SnSc2 [P63/mmc, No. 194] / DFT (r2SCAN) / NN Sc–Sn separation 2.91 Å / nearest-neighbour Sc–Sc distance 3.09 Å
Ag5BaS4 [P-1, No. 2] / r²SCAN+rVV10 / NN Ag–S separation 2.37 Å / NN Ba–S separation 3.06 Å
CuMnHf4 [P4/mmm, No. 123] / DFT (r2SCAN) / NN Hf–Cu separation 2.83 Å / NN Hf–Mn separation 2.94 Å
PuBa2O3 [Cmc21, No. 36] / DFT (r2SCAN) / NN Pu–O separation 2.21 Å / NN Ba–O separation 2.60 Å
CuAl(SO4)2Cl·14H2O [P-1, No. 2] / r²SCAN+U+rVV10 / NN H–O separation 0.97 Å / NN S–O separation 1.48 Å / NN Al–O separation 1.87 Å / NN Cu–O separation 1.94 Å / NN H–Cl separation 2.05 Å
RbGaSe2O7 [R-3m, No. 166] / DFT (r2SCAN) / NN Se–O separation 1.61 Å / NN Ga–O separation 1.91 Å / NN Rb–O separation 3.13 Å
Sn3CoLa3 [C2/m, No. 12] / DFT (r2SCAN) / NN Co–Sn separation 2.69 Å / nearest-neighbour Sn–Sn distance 3.04 Å / NN La–Sn separation 3.24 Å / NN La–Co separation 3.25 Å
Sc2SnO2 [I4/mmm] / DFT (r2SCAN) / NN Sc–O separation 2.06 Å / NN Sc–Sn separation 3.43 Å
C10H40Mn2N10S6Sn2 [P-1, No. 2] / r²SCAN+rVV10 / NN N–H separation 1.02 Å / NN H–C separation 1.09 Å / NN N–Mn separation 2.26 Å / NN Sn–S separation 2.35 Å
Ca2Rh3PtSb4 [P-4m2] / DFT (r2SCAN) / NN Rh–Sb separation 2.57 Å / NN Pt–Sb separation 2.66 Å / NN Ca–Rh separation 3.42 Å
LiMnIrO6 [C2] / DFT (r2SCAN) / NN Mn–O separation 1.86 Å / NN Ir–O separation 1.88 Å / NN Li–O separation 2.15 Å
Bi4GeSe7 [P-3m1, No. 164] / r²SCAN+rVV10 / NN Ge–Se separation 2.84 Å / NN Bi–Se separation 2.85 Å
Al2AuIr2CrTi2 [P-4m2, No. 115] / DFT (r2SCAN) / NN Ti–Cr separation 2.62 Å / NN Ti–Ir separation 2.62 Å / NN Cr–Al separation 2.64 Å / NN Ir–Al separation 2.64 Å / NN Au–Al separation 2.68 Å
RuIr3Si2 [Pmc21] / DFT (r2SCAN) / NN Ir–Si separation 2.40 Å / NN Ru–Si separation 2.46 Å
C16H28N2O16S2 [P-1, No. 2] / r²SCAN+rVV10 / NN H–O separation 0.97 Å / NN H–N separation 1.03 Å / NN C–H separation 1.08 Å / NN C–O separation 1.24 Å / nearest-neighbour C–C distance 1.38 Å / NN O–S separation 1.46 Å
EuPdIn2 [Cmcm] / DFT (r2SCAN) / NN Pd–In separation 2.78 Å / NN Eu–Pd separation 2.98 Å
RhNiLaB2C [I-4m2, No. 119] / DFT (r2SCAN) / NN B–C separation 1.50 Å / NN Ni–B separation 2.17 Å / NN Rh–B separation 2.17 Å / NN La–C separation 2.69 Å
TiSc2MnO6 [P21/c, No. 14] / r²SCAN+U / NN Ti–O separation 1.92 Å / NN Mn–O separation 2.04 Å / NN Sc–O separation 2.06 Å
AcCmZr2O7 [Imma] / DFT (r2SCAN) / NN Zr–O separation 2.10 Å / shortest Cm–O bond length 2.28 Å / NN Ac–O separation 2.42 Å
Ni6MgP4 [P-6m2, No. 187] / DFT (r2SCAN) / NN Ni–P separation 2.19 Å / NN Mg–P separation 2.70 Å
Zn5Cu5Mg2 [Pmmm, No. 47] / DFT (r2SCAN) / NN Cu–Zn separation 2.43 Å / nearest-neighbour Cu–Cu distance 2.49 Å / NN Mg–Cu separation 2.85 Å
TaCl5 [C2/m] / r²SCAN+rVV10 / NN Ta–Cl separation 2.26 Å
La2FeC [Immm] / r²SCAN+rVV10 / NN Fe–C separation 1.88 Å / NN La–C separation 2.58 Å
AlGaRuNi [Pmmm, No. 47] / DFT (r2SCAN) / NN Ni–Ga separation 2.54 Å / NN Ru–Al separation 2.54 Å
NiZnEu2O6 [P21/c, No. 14] / r²SCAN+U / NN Ni–O separation 1.87 Å / NN Zn–O separation 2.02 Å / NN Eu–O separation 2.32 Å
Mo3W4Nb [Pmmm, No. 47] / DFT (r2SCAN) / NN W–Mo separation 2.72 Å / NN Nb–W separation 2.75 Å
C9H11NO6S [P-1, No. 2] / r²SCAN+rVV10 / NN O–S separation 1.46 Å
Rh5LaP3 [Cmcm, No. 63] / DFT (r2SCAN) / NN Rh–P separation 2.20 Å / NN La–P separation 3.22 Å
VTi3O8 [C222, No. 21] / r²SCAN+U / NN V–O separation 1.90 Å / NN Ti–O separation 1.94 Å
IrNi3Y2P4 [P-4m2, No. 115] / DFT (r2SCAN) / NN Ni–P separation 2.25 Å / NN Ir–P separation 2.37 Å / NN Y–P separation 2.97 Å
SnGaPt5 [P4/mmm, No. 123] / DFT (r2SCAN) / NN Pt–Ga separation 2.54 Å / NN Pt–Sn separation 2.83 Å
ordered SrIn0.5Ga0.5 [P4/mmm, No. 123] / DFT (r2SCAN) / NN Sr–Ga separation 3.39 Å / NN Sr–In separation 3.50 Å